crystal & system & theory & remark & result \\
\hline
amorphous Ga-Zn-O with Ga:Zn = 5:1 & O atom (neighbours Ga at 1.83 Å (which has 4 O), Ga at 1.89 Å (5 O), Ga at 1.93 Å (3 O); 3.0 Å from the defect) at an O vacancy (charge 0; the missing O was bonded to 3 Ga; nearest metals Ga at 1.5 Å, Ga at 1.6 Å, Ga at 2.3 Å, Ga at 3.4 Å and Ga at 3.4 Å) & HSE06 ΔSCF on r²SCAN geometries & not checked against measurements; a learned potential made the glass & core-level O 1s binding-energy shift (relative to its element's mean in the defect-free film) -0.15 eV \\
amorphous In-Ga-O with In:Ga = 1:5 & O atom (neighbours Ga at 1.90 Å (which has 5 O), Ga at 1.91 Å (4 O), Ga at 1.92 Å (3 O); 2.62 Å from the defect) at an O vacancy holding one H (charge +1; as H on metal; the missing O was bonded to 1 In and 2 Ga; nearest metals Ga at 1.8 Å, In at 2.3 Å, Ga at 3.0 Å, Ga at 3.6 Å and Ga at 3.7 Å) & LAK ΔSCF on r²SCAN geometries & not checked against measurements; a learned potential made the glass; includes a lasting rearrangement of the glass; without the cell's charged background, about 0.2 eV higher per unit of positive charge & core-level O 1s binding-energy shift (relative to its element's mean in the defect-free film) 0.24 eV \\
pristine platinum (111) substrate & O atom (in C3NiO3; bonded to C; O-C 1.16 Å; one of 2 alike) of the adsorbed product of the step Ni(CO)4 → Ni(CO)3* + CO*, adsorption density 0.94 nm⁻² & PBEsol ΔSCF on r²SCAN+rVV10 geometries & not checked against measurements; the program warned about the relaxation's electronic state; the product may have lower forms & core-level O 1s binding-energy shift (relative to O bonded to C in gaseous Ni(CO)4, after adding the adsorbate-free surface's work function) -3.01 eV \\
non-crystalline In–Ga–Zn oxide with [In]:[Ga]:[Zn] = 3:2:1 & O atom (neighbours Ga at 1.91 Å (which has 3 O), Ga at 2.06 Å (6 O), In at 2.16 Å (4 O), In at 2.29 Å (6 O); 3.27 Å from the defect) at an O vacancy holding one H (charge -1; as H on metal; the missing O was bonded to 1 In, 2 Ga and 1 Zn; nearest metals Ga at 1.8 Å, In at 1.9 Å, Ga at 2.3 Å, Zn at 2.3 Å and Ga at 3.5 Å) & HSE06 ΔSCF on r²SCAN geometries & not checked against measurements; a learned potential made the glass; metals trap two of the electrons, and in HSE06 such forms are almost never as stable as charge +1; without the cell's charged background, about 0.2 eV higher per unit of positive charge & core-level O 1s binding-energy shift (relative to its element's mean in the defect-free film) 0.12 eV \\
TiN(100) (clean surface) & O atom (in C4H10AlO; bonded to C and Al, and to Ti of the surface) of the adsorbed product of the step AlMe2(OiPr) → AlMe(OiPr)* + Me*, adsorption density 0.86 nm⁻² & RPBE ΔSCF on r²SCAN+rVV10 geometries & not checked against measurements; the program warned about the relaxation's electronic state; the product may have lower forms; the hole is probably overscreened in this small cell & core-level O 1s binding-energy shift (relative to O bonded to C and Al in gaseous AlMe2(OiPr), after adding the adsorbate-free surface's work function) -1.69 eV \\
Al$_{2}$O$_{3}$/cation-terminated In$_{0.5}$Ga$_{0.5}$As(001) & O atom (bonded to 1 Si at 1.57 Å and 1 Al at 1.90 Å with an angle of 151°; bonded to the added Si; 0.4 Å into the amorphous Al2O3 from the interface) at a Ga dangling bond (backed by two As and one O) with Si in place of the Ga (charge +2; 0.9 Å into the In0.5Ga0.5As from the interface) in a stack & PBEsol ΔSCF on HSE06 geometries & atoms' shifts narrowly missed their lab check; one small model of the interface; the alloy is an ordered stand-in; includes a wider rearrangement of the stack; the defect has rebonded away from its first site & core-level O 1s binding-energy shift (relative to the same atom without the defect) 0.98 eV; initial-state part of the O 1s shift (relative to the same atom without the defect) 1.00 eV; final-state (screening) part of the O 1s shift (relative to the same atom without the defect) -0.02 eV \\
a-HfO$_{2}$/a-In$_{2}$O$_{3}$ stack & O atom (bonded to 1 Al at 1.84 Å, 1 In at 2.11 Å and 1 Hf at 2.14 Å; bonded to the added Al; 1.4 Å into the amorphous In2O3 from the interface) at Al on In's site with added H (charge +1; 3.5 Å into the amorphous In2O3 from the interface) in a stack & PBEsol ΔSCF on HSE06 geometries & atoms' shifts narrowly missed their lab check; one small model of the interface; includes a wider rearrangement of the stack & core-level O 1s binding-energy shift (relative to the same atom without the defect) 0.71 eV; initial-state part of the O 1s shift (relative to the same atom without the defect) 0.41 eV; final-state (screening) part of the O 1s shift (relative to the same atom without the defect) 0.30 eV \\
non-crystalline In–Ga–Zn oxide with [In]:[Ga]:[Zn] = 1:2:1 & O atom (neighbours Ga at 1.83 Å (which has 4 O), Zn at 1.92 Å (4 O), Ga at 1.97 Å (4 O), Zn at 2.37 Å (5 O); 2.63 Å from the defect) at interstitial H (charge -1; as H on metal; nearest metals Ga at 1.6 Å, Ga at 2.7 Å, Ga at 2.9 Å, Zn at 3.2 Å and Zn at 3.4 Å) & HSE06 ΔSCF on r²SCAN geometries & not checked against measurements; a learned potential made the glass; usually not the lowest form at this charge; without the cell's charged background, about 0.2 eV higher per unit of positive charge & core-level O 1s binding-energy shift (relative to its element's mean in the defect-free film) 0.25 eV \\